Calculated properties

When the (100) surface of AlZrTaO6 (P42nm) (7.0 Å film) is calculated with r2SCAN+D3(BJ)-ATM, the electron affinity χ is 4.3 eV. When LaPdNi4 (Cmmm, orthorhombic) is calculated with OFR2, the density of states within about 0.4 eV of the Fermi energy is 1.119 states/eV per atom, the spin polarization near the Fermi level is -34.71 % and the maximum site-projected spin moment is 0.386 μB. We ran HSE06 on the (11-20) KPtO6I surface (P312, trigonal) (5.2 Å film) and found that its theoretical band gap E_g is 2.8 eV. We ran HSE06+D3 on a two-dimensional structure of InSbS3 (C2/m, monoclinic) (2 layers) and found that its theoretical band gap E_g is 1.8 eV. When a neutral N vacancy defect (Vac_N) (site 1 of 6) in TiTa3W2N6 (P3m1, trigonal) (48-atom cell) is calculated with r2SCAN, the density of states within about 0.4 eV of the Fermi energy is 0.333 states/eV per atom, the spin polarization near the Fermi level is -11.24 %, the net spin magnetic moment per cell is 1.363 μB and the maximum site-projected spin moment is 0.218 μB. When a (100) film of Ni3Ge (about 9 Å thick, with Cu for the outermost Ni) is calculated with r2SCAN (remark: doubtful), the density of states within about 0.2 eV of the Fermi energy is 0.649 states/eV per atom. We ran PBEsol on CaYNi2As2 (P-3m1) and found that its density of states within about 0.4 eV of the Fermi energy is 0.553 states/eV per atom. We ran r2SCAN on Ga incorporated on the In sublattice (Ga_In) (site 2 of 4) in Ni6CuIn5 (P-6m2, hexagonal) (1 in 15) and found that its a is 5.155 Å, its c-axis lattice parameter is 8.428 Å, its mean distance between the dopant and its 6 nearest neighbours is 2.513 Å and its relative variation of the volume per atom is -1.104 %. When the (1 0 0) CaSn2Te3 surface (Immm, orthorhombic) (11.2 Å film) is calculated with PBEsol (remark: doubtful), the surface energy is 0.4 J/m2. When a neutral O vacancy in BaFeTeO6 (P312) (27-atom cell, from the pure elements) is calculated with r2SCAN (remark: doubtful: the reference from which the result counts may be unsound), the ΔE_f is 1.4 eV. We ran PBEsol on the (11-20) InSnSb surface (P63mc, hexagonal) (4.2 Å film) and found that its nearest-neighbor distance averaged over all atoms is 2.900 Å, its extent of the slab's atomic coordinates along the surface normal is 2.648 Å and its minimum atomic pair distance r_min is 2.864 Å. We ran HSE06 on Ge substituting for P in InGa3P2As2 (P-4m2) (1 in 8) and found that its energy of substitution is 1.8 eV. When N incorporated on the S sublattice (N_S) in Na3VO3S (R3c, rhombohedral) (1 in 4) is calculated with r2SCAN (remark: doubtful: two programs disagree under PBEsol), the maximum site-projected spin moment is 0.569 μB. We ran SCAN on Sn incorporated on the As sublattice (Sn_As) in KAs4O6Br (P6/mmm, hexagonal) (1 in 12) (remark: doubtful: it includes the strain energy of another functional's geometry) and found that its energy of substitution is 0.7 eV. When Mn3Co2IrSi6 (C2/m, monoclinic) is calculated with BEEF-vdW, the ΔH_f is -0.4 eV/atom. We ran r2SCAN+rVV10 on Cl incorporated on the S sublattice (Cl_S) (site 1 of 3) in La3CrAlS7 (P63, hexagonal) (1 in 14) and found that its theoretical energy gap between occupied and unoccupied states is 0.000 eV. We ran PBEsol+U on neutral O in an interstitial position (O_i) in MnCr2Se4 (Fd-3m, cubic) (28-atom cell) and found that its net spin magnetic moment per cell is 44 μB and its maximum site-projected spin moment is 4.479 μB. When Zn incorporated on the Cd sublattice (Zn_Cd) in a sheet of CdBr2 (1 in 12) is calculated with SG4, the energy of substitution is 0.2 eV. When Zr6CoIn2 (P-62m) is calculated with r2SCAN, the density of states within about 0.4 eV of the Fermi energy is 1.070 states/eV per atom. When Pt incorporated on the Ni sublattice (Pt_Ni) in YbNi2Si2 (I4/mmm, tetragonal) (1 in 10) is calculated with r2SCAN (remark: doubtful: the average over energy may be far from the value at the Fermi level itself, and can even change the other way), the density of states within about 0.4 eV of the Fermi energy is 2.392 states/eV per atom. When neutral C in an interstitial position (C_i) in VNbMo2O10 (P4mm, tetragonal) (28-atom cell) is calculated with rMS-RPBEl, the density of states within about 0.4 eV of the Fermi energy is 0.207 states/eV per atom, the spin polarization near the Fermi level is -21.62 %, the net spin magnetic moment per cell is 0.532 μB and the maximum site-projected spin moment is 0.845 μB. When vanadium incorporated on the Ti sublattice in Ti2In (I4/mmm, tetragonal) (1 in 18) is calculated with PBEsol, the energy of substitution is 0.5 eV. When the (1 0 0) PtSnTe surface (Pca21, orthorhombic) (6.5 Å film) is calculated with HSE06 (remark: doubtful: it includes the strain energy of another functional's geometry), the surface energy is 0.7 J/m2. We ran r2SCAN on neutral Ti on the Pd site (Ti_Pd) in Ti6PdIn (Pm-3, cubic) (32-atom cell, from the pure elements) and found that its ΔE_f is 2.3 eV. We ran r2SCAN on CeGaO3 (Pnma, orthorhombic) and found that its net magnetic moment μ is 0.2 μB/atom. When a two-dimensional structure of HfSnS4 (Pmc21, orthorhombic) (3 layers) is calculated with r2SCAN+D3(BJ), the cleaving energy is 0.3 J/m2. We ran PBEsol on CdHg3Te4 (R3m, rhombohedral) and found that its cell volume per atom is 34 Å3/atom. We ran r2SCAN on neutral Sb on the Au site (Sb_Au) (next to 1 Ga, 4 Sb and 1 Sn) in Au4GaSnSb2 (I4/mmm, tetragonal) (32-atom cell, from the pure elements) (remark: doubtful) and found that its ΔE_f is 0.2 eV. When a neutral Ca vacancy defect (Vac_Ca) (site 2 of 3) in Ca5Y3S8 (R-3m, rhombohedral) (32-atom cell) is calculated with HSE06, the density of states within about 0.4 eV of the Fermi energy is 0.217 states/eV per atom. When Pd5Te (Cmmm, orthorhombic) is calculated with PBEsol (remark: without LO-TO splitting), the top zone-centre optical mode is 199 cm⁻¹. We ran HSE06 on GaAl2PSb2 (Cm, monoclinic) and found that its theoretical lowest direct bandgap is 1.497 eV and its m_h* (harmonic average over directions) is 0.205 m_e. We ran BEEF-vdW on In substituting for Al (next to 4 Co and 4 Fe) in Fe3CoAl4 (P4/mmm) (1 in 16) and found that its density of states within about 0.4 eV of the Fermi energy is 0.931 states/eV per atom, its spin polarization near the Fermi level is -54.85 %, its net spin magnetic moment per cell is 7.357 μB and its maximum site-projected spin moment is 0.729 μB.